Formula	Theory	Remark	Result
*MoF5 → *MoF4 + *F on Mo5Si3(110) (Si-terminated)	rev-vdW-DF2	it probably has a faster way to split	breaking Mo-F bond distance at the TS 2.65 angstrom; magnitude of the imaginary vibrational wavenumber at the saddle point, slab kept rigid 81 1/cm; q_Bader(ads) at the TS -1.85 e; ZPVE correction to the forward barrier height -0.01 eV
the reaction MoO2F* → MoO2* + F* on Mo(110)	rev-vdW-DF2	-	breaking Mo-F bond distance at the TS 2.57 angstrom; magnitude of the imaginary vibrational wavenumber at the saddle point, slab kept rigid 154 1/cm; q_Bader(ads) at the TS -2.26 e; ZPVE correction to the forward barrier height -0.01 eV
formation of Mo(NH2)F2* and F* from Mo(NH2)F3* on the Mo/N-terminated β-Mo2N(001) slab	rev-vdW-DF2	an earlier saddle may be higher	breaking Mo-F bond distance at the TS 3.40 angstrom; magnitude of the imaginary vibrational wavenumber at the saddle point, slab kept rigid 52 1/cm; q_Bader(ads) at the TS -1.27 e; ZPVE correction to the forward barrier height -0.03 eV
elementary step MoF3* → MoF2* + F* on Si-terminated MoSi2(10-11) (hexagonal phase)	rev-vdW-DF2	the saddle has no imaginary mode on a rigid slab; the barrier may be too low, as DFT didn't follow the whole path; the barrier may be far too high, as the path may not begin at the reactant's lowest pose; the path may not begin at the reactant's pose	breaking Mo-F bond distance at the TS 2.58 angstrom; q_Bader(ads) at the TS -0.83 e; ZPVE correction to the forward barrier height -0.01 eV